Calculated properties

crystal	space group	system	functional	mean density of states in a window of roughly ±0.4 eV centred on E$_{F}$ [states/eV per atom]
C1 Ge4 Si11	#8	neutral missing Si atom ($\mathrm{v_{Si}}$) (site 7 of 11), 32-atom supercell	GFN1-xTB (tight binding)	0.223
Ca2 Cu4 La1 Si4	#12	Ag-for-Cu substitution ($\mathrm{Ag_{Cu}}$) (3-fold site), 1 of 12 replaced	PBEsol	0.457